DFT results

Crystal, Space group, System, Theory, Remark, Result
BaLa2O4, Cmcm, "neutral La monovacancy, 28-atom supercell", r2SCAN+D3(BJ), -, net spin magnetization integrated over the cell 3 μB; highest spin moment of any atom 0.559 μB
Ta3NbCo12, P-6m2, "neutral Co-on-Ta antisite (site 2 of 2), 48-atom cell", MS-PBEl, doubtful, net spin magnetization integrated over the cell 27.66 μB
Pd3Bi2MnO8, P-1, "Pb substituting for Bi, 1 in 4", HSEsol, -, net spin magnetization integrated over the cell 5 μB; highest spin moment of any atom 2.793 μB
Rb2Zn2OS2, C2/m, "neutral Zn monovacancy, 28-atom supercell", DFT (r2SCAN), -, net spin magnetization integrated over the cell 2 μB